Y4PdPtAl2 [Pmm2], 2 + 2 superlattice by DFT-r2SCAN => avg. distance from Pd to its 2 NNs 2.693 Å